Calculated properties

crystal  symmetry  case  functional  result
CoPtPdZn  Pmm2, orthorhombic  +2% (100) biaxial strain  DFT-PBE  unit cell dimension a 2.748 Å; length of lattice vector b 3.690 Å; c-axis lattice parameter 5.684 Å; crystallographic density Dx 12.27 g/cc; mean nearest-neighbor separation 2.673 Å; distance from palladium to the closest atom in its first coordination shell 2.702 Å
Ho2GdNi2Ga9  Immm, orthorhombic  -  PBE+U  unit cell dimension a 4.167 Å; length of lattice vector b 9.844 Å; c-axis lattice parameter 12.14 Å
Ta2NbVC2  P3m1, trigonal  -  DFT-PBE  unit cell dimension a 3.083 Å; c-axis lattice parameter 19.42 Å; crystallographic density Dx 11.01 g/cc; mean nearest-neighbor separation 2.150 Å
LaScAl2O6  P-3m1, trigonal  -  DFT-PBE  unit cell dimension a 3.481 Å; c-axis lattice parameter 11.54 Å; crystallographic density Dx 4.575 g/cc; mean nearest-neighbor separation 1.947 Å